## (110)-oriented Sr₂Ta₄H₁₃ surface [F-43m, cubic]
r2SCAN results
remark: perhaps lowered by a distortion
surface formation energy: 1.20 J m-2

## (213)-oriented FeIr₃ surface [I4/mmm, tetragonal]
r2SCAN results
surface formation energy: 2.67 J m-2

## InAl3N4 [Cm], (11-1) surface
r2SCAN results
surface formation energy: 1.94 J m-2

## (112)-oriented Fe₄Be₃Si surface [I4/mcm, tetragonal]
PBEsol results
surface formation energy: 2.77 J m-2